Computed values

With transition-state theory on PBE0-D3(BJ) with Lindemann falloff, we obtain for the gas-phase reaction SiH2(CH3)2 → Si(CH3)2 + H2 (remark: the same calculation in ωB97M-V missed its lab check on main-group rates) a log10(k_uni/s⁻¹) at 300 °C, 100 Pa N2 buffer gas of -10.6. Calculations on inward diffusion of F at the Si-terminated CoSi2(111) surface (2.0 F atoms/nm², from its most stable site on the surface to that up to 2.58 Å deep) with RPBE + harmonic transition-state theory on rescaled rev-vdW-DF2 geometries and vibrations (remark: not checked against measurements; the thin clean slab is slightly more stable with its upper planes slid; the saddle leads to a state with a displaced host atom) yield a lg(k/s⁻¹) at 200 °C of -37.0, a lg(k/s⁻¹) at 300 °C of -28.4 and a lg(k/s⁻¹) at 400 °C of -22.4. With transition-state theory on r2SCAN+rVV10, we obtain for the reaction B-N + H2O → B-OH + H-N of one molecule with one B-N bond in amorphous SiBCN with 8 at.% H (Si28B24N54C8H10 model) (attack on B bonded to 2 N and 1 C at one representative 1.51 Å bond, displacing N bonded to 1 B and 2 Si at 124° and 140° to the breaking bond) (remark: not checked against measurements; the glass is a bond-switching model; this glass's gap and easiest reactions may be those of defects; no tunnelling or back reaction) a decadic logarithm of the rate coefficient in s⁻¹ for a molecule in the site neighbouring the bond at 400 °C of 2.4, a log10 of the reaction rate per bond in s⁻¹ at 400 °C, in equilibrium with the gas at 1 bar of -1.8, a decadic logarithm of the rate coefficient in s⁻¹ for a molecule in the site neighbouring the bond at 900 °C of 6.6 and a log10 of the reaction rate per bond in s⁻¹ at 900 °C, in equilibrium with the gas at 1 bar of 1.1. With transition-state theory on r2SCAN+rVV10, we obtain for the reaction Si-Si + HF → Si-F + H-Si of one molecule with one Si-Si bond in a-SiO_x with x = 1.75 (simulation cell: Si40O70) (at one representative 2.32 Å bond, attacked Si coordinated to 3 O and 1 Si, leaving Si coordinated to 3 O and 1 Si at 104°, 114° and 115° to that bond) (remark: not checked against measurements; the glass is a bond-switching model; other bonds change too; may be several orders of magnitude too high; no tunnelling or back reaction) a decadic logarithm of the rate coefficient in s⁻¹ for a molecule in the site neighbouring the bond at 25 °C of -16.0 and a log10 of the reaction rate per bond in s⁻¹ at 25 °C, in equilibrium with the gas at 1 bar of -16.0. With transition-state theory on r2SCAN+rVV10, we obtain for the reaction Si-N + CH3OH → Si-OCH3 + H-N of one molecule with one Si-N bond in amorphous SiN:H network in which H makes up 20% of the atoms (Si44N62H26 cell) (for one 1.76 Å bond chosen as representative, with 4 N around the Si under attack and 1 H plus 2 Si around the leaving N, at 103° and 121° to the bond) (remark: not checked against measurements; the glass is a bond-switching model; other bonds change too; may be several orders of magnitude too high; includes the molecule's move from another atom, where it may react more easily; the attacked bond doesn't fully break; no tunnelling or back reaction) a decadic logarithm of the rate coefficient in s⁻¹ for a molecule in the site neighbouring the bond at 25 °C of -16.0. With RPBE + harmonic transition-state theory on rescaled rev-vdW-DF2 geometries and vibrations, we obtain for O migration at Rh(110) (toward the bulk) (O areal density 1.6 nm⁻², from the energetically preferred site in the top 2.15 Å to that 2.15–4.3 Å below the surface) a lg(k/s⁻¹) at 200 °C of 0.3, a lg(k/s⁻¹) at 300 °C of 2.5 and a lg(k/s⁻¹) at 400 °C of 4.1. With transition-state theory on ωB97M-V//PBE0-D3(BJ) with Lindemann falloff, we obtain for the gas-phase reaction CH3C(CH2)OH → CH3CCH + H2O (remark: this method missed its lab check on main-group rates) a log10(k_uni/s⁻¹) at 300 °C, 100 Pa N2 buffer gas of -16.1. With RPBE + harmonic transition-state theory on rescaled rev-vdW-DF2 geometries and vibrations, we obtain for outward diffusion of H at the Mo(110) surface (the most weakly bound atom of an adsorbed layer of 14.3 H atoms/nm² (8 per cell), with the others left on the surface, from its most stable site 2.15 to 4.3 Å deep to that up to 2.15 Å deep, no tunneling) (remark: not checked against measurements) a lg(k/s⁻¹) at 200 °C of 10.4, a lg(k/s⁻¹) at 300 °C of 11.0 and a lg(k/s⁻¹) at 400 °C of 11.3. Calculations on the gas-phase reaction cyclo[C(CH3)CH2CH2CH2CH2CH] → cyclo[C(CH3)CHCH2CH2CHCH] + H2 with transition-state theory on r2SCAN-D4//PBE0-D3(BJ) with Lindemann falloff (remark: the same calculation in ωB97M-V missed its lab check on main-group rates) yield a log10(k_uni/s⁻¹) at 300 °C, 100 Pa N2 buffer gas of -8.5. With transition-state theory on PBE0-D3(BJ) with Lindemann falloff, we obtain for the gas-phase reaction SiCl2I2 → SiCl2 + I2 (remark: the same calculation in ωB97M-V missed its lab check on main-group rates) a log10(k_uni/s⁻¹) at 300 °C, 100 Pa N2 buffer gas of -13.5. With transition-state theory on r2SCAN+rVV10, we obtain for the reaction Si-O + H2S → Si-SH + H-O of one molecule with one Si-O bond in SiO2 in non-crystalline form (at a typical Si–O–Si linkage of 142°, breaking bond 1.62 Å, target Si bonded to 4 O, leaving O to 2 Si) (remark: not checked against measurements; a learned potential made the glass; may be several orders of magnitude too high; no tunnelling or back reaction) a decadic logarithm of the rate coefficient in s⁻¹ for a molecule in the site neighbouring the bond at 25 °C of -27.3 and a log10 of the reaction rate per bond in s⁻¹ at 25 °C, in equilibrium with the gas at 1 bar of -29.8. With BEEF-vdW + harmonic transition-state theory on rescaled rev-vdW-DF2 geometries and vibrations, we obtain for N migration at Ir(100) (toward the bulk) (N coverage 1.7 × 10¹⁴ cm⁻², on-surface → subsurface (to 2.15 Å depth), lowest-energy site for each) (remark: the real surface reconstructs, unlike this one; rough, as the saddle is mainly a motion of other atoms) a lg(k/s⁻¹) at 200 °C of -12.8, a lg(k/s⁻¹) at 300 °C of -8.4 and a lg(k/s⁻¹) at 400 °C of -5.3. Calculations on the gas-phase reaction Al(CH3)2Cp → Al(CH2)Cp + CH4 with transition-state theory on r2SCAN-D4//PBE0-D3(BJ) with Lindemann falloff (remark: the same calculation in ωB97M-V missed its lab check on main-group rates) yield a log10(k_uni/s⁻¹) at 300 °C, 100 Pa N2 buffer gas of -13.8. With transition-state theory on r2SCAN+rVV10, we obtain for the reaction Si-C + HBr → Si-Br + H-C of one molecule with one Si-C bond in hydrogenated amorphous silicon carbonitride (a-SiCN:H, 39 at.% H, Si36N22C28H54 cell) (at one 1.87 Å bond picked for a low product, with the attacked Si bonded to 1 H, 1 N and 2 C, and the leaving C to 4 Si at angles of 104°, 108° and 129° to the bond) (remark: not checked against measurements; the glass is a bond-switching model; may be several orders of magnitude too high; the highest of 2 saddles; no tunnelling or back reaction) a decadic logarithm of the rate coefficient in s⁻¹ for a molecule in the site neighbouring the bond at 25 °C of -10.1 and a log10 of the reaction rate per bond in s⁻¹ at 25 °C, in equilibrium with the gas at 1 bar of -10.3. With rev-vdW-DF2 + harmonic transition-state theory, we obtain for inward migration of H at the Al3Ta(110) surface with Al termination (the most weakly bound atom of an adsorbed layer of 10.0 H atoms/nm² (7 per cell), with the others left on the surface, from its most stable site up to 2.15 Å deep to that 2.15 to 5 Å deep, no tunneling) (remark: not checked against measurements; a lower route may have been missed) a lg(k/s⁻¹) at 200 °C of 2.7, a lg(k/s⁻¹) at 300 °C of 4.5 and a lg(k/s⁻¹) at 400 °C of 5.9. With transition-state theory on r2SCAN+rVV10, we obtain for the reaction Si-Si + HF → Si-F + H-Si of one molecule with one Si-Si bond in Si52N56H16 model of Si-rich a-SiN:H with 13% hydrogen content (one representative bond, r = 2.41 Å, attacked atom Si (neighbors H ×1, N ×2, Si ×1), leaving atom Si (neighbors N ×3, Si ×1, angles to the bond 107°/110°/111°)) (remark: not checked against measurements; the glass is a bond-switching model; other bonds change too; may be several orders of magnitude too high; no tunnelling or back reaction) a decadic logarithm of the rate coefficient in s⁻¹ for a molecule in the site neighbouring the bond at 25 °C of -12.3 and a log10 of the reaction rate per bond in s⁻¹ at 25 °C, in equilibrium with the gas at 1 bar of -18.1. Calculations on the reaction Si-C + H2O → Si-OH + H-C of one molecule with one Si-C bond in organosilicate glass (SiCOH) with 25% of the bridging O atoms replaced by CH2 (Si32C16O48H32 supercell) (at a typical Si–C linkage of 1.87 Å, target Si bonded to 2 O and 2 C, leaving C to 2 H and 2 Si, with Si–C–X angles of 108°, 108° and 120°) with transition-state theory on r2SCAN+rVV10 (remark: not checked against measurements; the glass is a bond-switching model; may be several orders of magnitude too high; no tunnelling or back reaction) yield a decadic logarithm of the rate coefficient in s⁻¹ for a molecule in the site neighbouring the bond at 25 °C of -24.5 and a log10 of the reaction rate per bond in s⁻¹ at 25 °C, in equilibrium with the gas at 1 bar of -25.2. With transition-state theory on ωB97M-V//PBE0-D3(BJ) with Lindemann falloff, we obtain for the gas-phase reaction Al(CH3CH(CH2)CH3)2(hfac) → AlH(CH3CH(CH2)CH3)(hfac) + CH3C(CH2)CH3 (hfac: hexafluoroacetylacetonate) (remark: this method missed its lab check on main-group rates) a log10(k_uni/s⁻¹) at 300 °C, 100 Pa N2 buffer gas of -4.4. With RPBE + harmonic transition-state theory on rescaled rev-vdW-DF2 geometries and vibrations, we obtain for inward diffusion of C at the Si-terminated PtSi(011) surface (axes b < a < c, 1.3 C atoms/nm², from its most stable site up to 2.37 Å deep to that 2.37 to 4.73 Å deep) (remark: not checked against measurements; a host atom moved far off its site) a lg(k/s⁻¹) at 200 °C of 3.8, a lg(k/s⁻¹) at 300 °C of 5.4 and a lg(k/s⁻¹) at 400 °C of 6.6. With rev-vdW-DF2 + harmonic transition-state theory, we obtain for inward diffusion of H at the Al-terminated γ-TiAl(110) surface (indices of the four-atom cell, 1.5 H atoms/nm², from its most stable site up to 2.15 Å deep to that 2.15 to 4.3 Å deep, no tunneling) (remark: not checked against measurements) a lg(k/s⁻¹) at 200 °C of 7.3, a lg(k/s⁻¹) at 300 °C of 8.2 and a lg(k/s⁻¹) at 400 °C of 8.9. With transition-state theory on ωB97M-V//PBE0-D3(BJ) with Lindemann falloff, we obtain for the gas-phase reaction Al(CH3)Cl2 → AlCl + CH3Cl (remark: this method missed its lab check on main-group rates; the program warned about an electronic state) a log10(k_uni/s⁻¹) at 300 °C, 100 Pa N2 buffer gas of -25.6. Calculations on the gas-phase reaction AlH2F → AlH + HF with transition-state theory on r2SCAN-D4//PBE0-D3(BJ) with Lindemann falloff (remark: the same calculation in ωB97M-V missed its lab check on main-group rates; the saddle lies below the separated products) yield a log10(k_uni/s⁻¹) at 300 °C, 100 Pa N2 buffer gas of -17.4. With transition-state theory on r2SCAN+rVV10, we obtain for the reaction Si-O + HF → Si-F + H-O of one molecule with one Si-O bond in Hf2Si2O5N2 in non-crystalline form (at one 1.64 Å bond picked for a low transition state and for a low product, with the attacked Si bonded to 3 O and 1 N, and the leaving O to 1 Si and 2 Hf at angles of 90° and 138° to the bond) (remark: not checked against measurements; a learned potential made the glass; other bonds change too; the search is unsure in glasses with a metal; rough, as the saddle's unstable mode wasn't resolved; the attacked bond doesn't fully break; no tunnelling or back reaction) a decadic logarithm of the rate coefficient in s⁻¹ for a molecule in the site neighbouring the bond at 400 °C of 12.0, a log10 of the reaction rate per bond in s⁻¹ at 400 °C, in equilibrium with the gas at 1 bar of 9.0, a decadic logarithm of the rate coefficient in s⁻¹ for a molecule in the site neighbouring the bond at 900 °C of 12.2 and a log10 of the reaction rate per bond in s⁻¹ at 900 °C, in equilibrium with the gas at 1 bar of 7.5. With transition-state theory on r2SCAN+rVV10, we obtain for the reaction Si-CH3 + NH3 → Si-NH2 + CH4 of one molecule with one Si-CH3 bond in low-k organosilicate glass (SiCOH) with a 1:3 CH3:Si ratio (Si30C10O55H30 supercell) (attack at the Si of one SiO3C1 unit, 1.84 Å bond picked for low saddle-point energy, leaving C attached to 3 H and 1 Si at 107°, 113° and 114° to this bond) (remark: not checked against measurements; the glass is a bond-switching model; may be several orders of magnitude too high; no tunnelling or back reaction) a decadic logarithm of the rate coefficient in s⁻¹ for a molecule in the site neighbouring the bond at 25 °C of -17.8 and a log10 of the reaction rate per bond in s⁻¹ at 25 °C, in equilibrium with the gas at 1 bar of -24.9.